HISS gives a complex of a Cl substitutional on C and a vanadium substitutional on Si in 4H-SiC (space group P6_3mc) (on the quasi-cubic site of C and the quasi-cubic site of Si, net spin 2 μB at charge +2 and 3 μB at charge +1) (remark: the spin is unsure; such values missed their lab check) a relaxation energy in charge state +2, from the equilibrium geometry of charge state +1 of 0.77 eV, a HR factor, q = +2, starting at the q = +1 geometry of 15, an effective phonon energy at charge +2, +2/+1 configuration coordinate of 49 meV, a relaxation energy in charge state +1, from the equilibrium geometry of charge state +2 of 0.43 eV, a HR factor, q = +1, starting at the q = +2 geometry of 8.2 and an effective phonon energy at charge +1, +2/+1 configuration coordinate of 45 meV. DD-r²SCAN gives a C interstitial defect in monoclinic ZrO2 (space group P2_1/c) (net spin 1 μB at charge +3 and 0 μB at charge +2, in a metastable form at charge +2) (remark: one charge is never the lowest (negative U); such values missed their lab check) a relaxation energy in charge state +3, from the equilibrium geometry of charge state +2 of 1.90 eV, a HR factor, q = +3, starting at the q = +2 geometry of 40, an effective phonon energy at charge +3, +3/+2 configuration coordinate of 44 meV, a relaxation energy in charge state +2, from the equilibrium geometry of charge state +3 of 1.80 eV, a HR factor, q = +2, starting at the q = +3 geometry of 34 and an effective phonon energy at charge +2, +3/+2 configuration coordinate of 49 meV. DD-r²SCAN gives a complex of a H interstitial defect and an O self-interstitial in baddeleyite-type HfO2 (net spin 1 μB at charge +2 and 0 μB at charge +1, in a metastable form at charge +1) (remark: the pair isn't bound at some charges; one charge is only metastable; from an extrapolated curve; such values missed their lab check) a relaxation energy in charge state +2, from the equilibrium geometry of charge state +1 of 1.44 eV. DD-r²SCAN predicts that a C substitutional on Al in wurtzite AlN (space group P6_3mc) (net spin 0 μB at charge +1 and 1 μB at charge 0) (remark: such values missed their lab check) has a relaxation energy in charge state +1, from the equilibrium geometry of charge state 0 of 1.35 eV. DD-r²SCAN gives a Mo substitutional on Al in α-Al2O3 (space group R-3c) (net spin 3 μB at charge 0 and 2 μB at charge -1) (remark: such values missed their lab check) a relaxation energy in charge state 0, from the equilibrium geometry of charge state -1 of 1.28 eV, a HR factor, q = 0, starting at the q = -1 geometry of 17, an effective phonon energy at charge 0, 0/-1 configuration coordinate of 69 meV, a relaxation energy in charge state -1, from the equilibrium geometry of charge state 0 of 1.14 eV, a HR factor, q = -1, starting at the q = 0 geometry of 15 and an effective phonon energy at charge -1, 0/-1 configuration coordinate of 66 meV. hybrid DFT (HSE06) gives a complex of substitutional Ga and substitutional S in diamond cubic Si (net spin 0 μB at charge +1 and 1 μB at charge 0) (remark: such values missed their lab check) a relaxation energy in charge state +1, from the equilibrium geometry of charge state 0 of 0.04 eV, a HR factor, q = +1, starting at the q = 0 geometry of 2.0, an effective phonon energy at charge +1, +1/0 configuration coordinate of 21 meV, a relaxation energy in charge state 0, from the equilibrium geometry of charge state +1 of 0.04 eV, a HR factor, q = 0, starting at the q = +1 geometry of 1.8 and an effective phonon energy at charge 0, +1/0 configuration coordinate of 20 meV. DD-r²SCAN gives a Bi substitutional on Y in cubic Y2O3 (space group Ia-3) (on the Y site with 6 O neighbours at a mean 2.28 Å, net spin 0 μB at charge +2 and 1 μB at charge +1) (remark: one charge is never the lowest (negative U); such values missed their lab check) a relaxation energy in charge state +2, from the equilibrium geometry of charge state +1 of 1.40 eV, a HR factor, q = +2, starting at the q = +1 geometry of 22, an effective phonon energy at charge +2, +2/+1 configuration coordinate of 61 meV, a relaxation energy in charge state +1, from the equilibrium geometry of charge state +2 of 1.49 eV, a HR factor, q = +1, starting at the q = +2 geometry of 25 and an effective phonon energy at charge +1, +2/+1 configuration coordinate of 56 meV. hybrid DFT (HSE06) gives Ti on W's site in 2H-WS2 (space group P63/mmc) (net spin 0 μB at charge 0 and 1 μB at charge -1) (remark: such values missed their lab check) a relaxation energy in charge state 0, from the equilibrium geometry of charge state -1 of 0.01 eV, a HR factor, q = 0, starting at the q = -1 geometry of 0.32, an effective phonon energy at charge 0, 0/-1 configuration coordinate of 23 meV, a relaxation energy in charge state -1, from the equilibrium geometry of charge state 0 of 0.01 eV, a HR factor, q = -1, starting at the q = 0 geometry of 0.33 and an effective phonon energy at charge -1, 0/-1 configuration coordinate of 23 meV. hybrid DFT (HSE06) gives Li on Zn's site next to N on O's site in InGaZnO4 (space group P2/m) (with its cations ordered, on the O site with 2 Ga + 2 Zn neighbours at a mean 2.03 Å, net spin 1 μB at charge +1 and 0 μB at charge 0) (remark: one charge is never the lowest (negative U); such values missed their lab check) a relaxation energy in charge state +1, from the equilibrium geometry of charge state 0 of 1.33 eV, a HR factor, q = +1, starting at the q = 0 geometry of 37, an effective phonon energy at charge +1, +1/0 configuration coordinate of 32 meV, a relaxation energy in charge state 0, from the equilibrium geometry of charge state +1 of 1.49 eV, a HR factor, q = 0, starting at the q = +1 geometry of 41 and an effective phonon energy at charge 0, +1/0 configuration coordinate of 33 meV. hybrid DFT (HSE06) predicts that a Ti substitutional on Hf in ordered Hf0.5Zr0.5O2 (space group Pc) (net spin 0 μB at charge 0 and 1 μB at charge -1) (remark: such values missed their lab check) has a relaxation energy in charge state 0, from the equilibrium geometry of charge state -1 of 1.07 eV, a HR factor, q = 0, starting at the q = -1 geometry of 21, an effective phonon energy at charge 0, 0/-1 configuration coordinate of 45 meV, a relaxation energy in charge state -1, from the equilibrium geometry of charge state 0 of 1.12 eV, a HR factor, q = -1, starting at the q = 0 geometry of 23 and an effective phonon energy at charge -1, 0/-1 configuration coordinate of 42 meV. DFT (r2SCAN) predicts that F on O's site next to Hf on Si's site in α-quartz SiO2 (space group P3221) (net spin 0 μB at charge +1 and 1 μB at charge 0, in a metastable form at charge 0) (remark: it has rearranged away from the named sites; one charge is never the lowest (negative U); such values missed their lab check) has a relaxation energy in charge state +1, from the equilibrium geometry of charge state 0 of 1.87 eV. DFT (r2SCAN) predicts that a B substitutional on Si in sinoite (Si2N2O) (net spin 2 μB at charge +1 and 1 μB at charge 0) (remark: one charge would lose its carrier to a band; from an extrapolated curve; such values missed their lab check) has a relaxation energy in charge state +1, from the equilibrium geometry of charge state 0 of 0.40 eV and a HR factor, q = +1, starting at the q = 0 geometry of 5.4. hybrid DFT (HSE06) gives a complex of a B substitutional on Si and a C substitutional on N in β-Si3N4 (on the N site with 3 Si neighbours at a mean 1.73 Å, net spin 1 μB at charge +1 and 0 μB at charge 0) (remark: from an extrapolated curve; such values missed their lab check) a relaxation energy in charge state +1, from the equilibrium geometry of charge state 0 of 1.82 eV and a HR factor, q = +1, starting at the q = 0 geometry of 34. hybrid DFT (HSE06) predicts that an Ag substitutional on Si in zinc-blende Si0.5Ge0.5 (space group F-43m) (an ordered alloy, net spin 2 μB at charge -1 and 1 μB at charge -2) (remark: the spin is unsure; such values missed their lab check) has a relaxation energy in charge state -1, from the equilibrium geometry of charge state -2 of 0.11 eV, a HR factor, q = -1, starting at the q = -2 geometry of 7.0, an effective phonon energy at charge -1, -1/-2 configuration coordinate of 16 meV, a relaxation energy in charge state -2, from the equilibrium geometry of charge state -1 of 0.10 eV, a HR factor, q = -2, starting at the q = -1 geometry of 6.9 and an effective phonon energy at charge -2, -1/-2 configuration coordinate of 15 meV. DD-r²SCAN gives a Ni substitutional on Ti in rutile TiO2 (net spin 1 μB at charge -1 and 2 μB at charge -2) (remark: depends on the cell's size; such values missed their lab check) a relaxation energy in charge state -1, from the equilibrium geometry of charge state -2 of 0.99 eV, a HR factor, q = -1, starting at the q = -2 geometry of 23, an effective phonon energy at charge -1, -1/-2 configuration coordinate of 36 meV, a relaxation energy in charge state -2, from the equilibrium geometry of charge state -1 of 1.15 eV, a HR factor, q = -2, starting at the q = -1 geometry of 27 and an effective phonon energy at charge -2, -1/-2 configuration coordinate of 37 meV. HISS gives a complex of a S substitutional on As and a Ga-site vacancy in zinc-blende GaAs (net spin 1 μB at charge -1 and 0 μB at charge -2) (remark: such values missed their lab check) a relaxation energy in charge state -1, from the equilibrium geometry of charge state -2 of 0.24 eV, a HR factor, q = -1, starting at the q = -2 geometry of 18, an effective phonon energy at charge -1, -1/-2 configuration coordinate of 12 meV, a relaxation energy in charge state -2, from the equilibrium geometry of charge state -1 of 0.38 eV, a HR factor, q = -2, starting at the q = -1 geometry of 27 and an effective phonon energy at charge -2, -1/-2 configuration coordinate of 14 meV. hybrid DFT (HSE06) predicts that a Te substitutional on O in wurtzite ZnO (net spin 0 μB at charge +6 and 1 μB at charge +5) (remark: the same atoms are lower as another defect; it has rearranged away from the named sites; one charge is never the lowest (negative U); an unsure charge correction; such values missed their lab check) has a relaxation energy in charge state +6, from the equilibrium geometry of charge state +5 of 2.28 eV. HISS predicts that a complex of an Al substitutional on Ga and a Li substitutional on Ga in wurtzite GaN (space group P6_3mc) (net spin 3 μB at charge +1 and 2 μB at charge 0) (remark: the same atoms are lower as another defect; the spin is unsure; such values missed their lab check) has a relaxation energy in charge state +1, from the equilibrium geometry of charge state 0 of 0.74 eV, a HR factor, q = +1, starting at the q = 0 geometry of 18, an effective phonon energy at charge +1, +1/0 configuration coordinate of 36 meV, a relaxation energy in charge state 0, from the equilibrium geometry of charge state +1 of 0.83 eV, a HR factor, q = 0, starting at the q = +1 geometry of 18 and an effective phonon energy at charge 0, +1/0 configuration coordinate of 41 meV. DFT (r2SCAN) predicts that a N interstitial defect in bixbyite In2O3 (net spin 2 μB at charge +1 and 1 μB at charge 0) (remark: such values missed their lab check) has a relaxation energy in charge state +1, from the equilibrium geometry of charge state 0 of 0.96 eV, a HR factor, q = +1, starting at the q = 0 geometry of 25, an effective phonon energy at charge +1, +1/0 configuration coordinate of 33 meV and an effective phonon energy at charge 0, +1/0 configuration coordinate of 37 meV. HISS gives a Se-site vacancy in 2H-WSe2 (net spin 0 μB at charge 0 and 1 μB at charge -1) (remark: such values missed their lab check) a relaxation energy in charge state 0, from the equilibrium geometry of charge state -1 of 0.12 eV, a HR factor, q = 0, starting at the q = -1 geometry of 8.4, an effective phonon energy at charge 0, 0/-1 configuration coordinate of 14 meV, a relaxation energy in charge state -1, from the equilibrium geometry of charge state 0 of 0.13 eV, a HR factor, q = -1, starting at the q = 0 geometry of 9.0 and an effective phonon energy at charge -1, 0/-1 configuration coordinate of 14 meV. DD-RSH-CAM gives Rh on Ga's site in luzonite Ga3AlAs4 (space group P-43m) (an ordered alloy) (remark: unreliable, as a larger cell changes the relaxation energy greatly) a Franck-Condon shift d_FC for capture of an electron by a center of charge 0 of 0.23 eV and an average phonon energy ⟨ħω⟩ for electron trapping at a defect of charge 0 of 24 meV. DD-r²SCAN predicts that a Zr substitutional on Ga in zinc-blende GaP (net spin 0 μB at charge +1 and 1 μB at charge 0) (remark: such values missed their lab check) has a relaxation energy in charge state +1, from the equilibrium geometry of charge state 0 of 0.10 eV, a HR factor, q = +1, starting at the q = 0 geometry of 3.9, an effective phonon energy at charge +1, +1/0 configuration coordinate of 23 meV, a relaxation energy in charge state 0, from the equilibrium geometry of charge state +1 of 0.10 eV, a HR factor, q = 0, starting at the q = +1 geometry of 3.8 and an effective phonon energy at charge 0, +1/0 configuration coordinate of 23 meV. HISS gives an As antisite on the Ga site in CuAu-I ordered In0.5Ga0.5As (net spin 1 μB at charge +1 and 0 μB at charge 0) (remark: such values missed their lab check) a relaxation energy in charge state +1, from the equilibrium geometry of charge state 0 of 0.13 eV, a HR factor, q = +1, starting at the q = 0 geometry of 8.5, an effective phonon energy at charge +1, +1/0 configuration coordinate of 15 meV, a relaxation energy in charge state 0, from the equilibrium geometry of charge state +1 of 0.14 eV, a HR factor, q = 0, starting at the q = +1 geometry of 8.5 and an effective phonon energy at charge 0, +1/0 configuration coordinate of 15 meV. HISS predicts that Fe on Al's site in rhombohedral LaAlO3 (space group R-3c) (net spin 3 μB at charge +2 and 2 μB at charge +1) (remark: the spin is unsure; such values missed their lab check) has a relaxation energy in charge state +2, from the equilibrium geometry of charge state +1 of 0.78 eV, a HR factor, q = +2, starting at the q = +1 geometry of 15, an effective phonon energy at charge +2, +2/+1 configuration coordinate of 41 meV, a relaxation energy in charge state +1, from the equilibrium geometry of charge state +2 of 0.82 eV, a HR factor, q = +1, starting at the q = +2 geometry of 16 and an effective phonon energy at charge +1, +2/+1 configuration coordinate of 43 meV.